Zn₅S₃SeTe [R3m], biaxially strained by +1.5% in the (101̄0) plane by HSE => average volume per atom 22.7 Å^3/atom
NiCo₂SiGe [P6̄m2], at p = 6 GPa by DFT-LDA => average volume per atom 11.4 Å^3/atom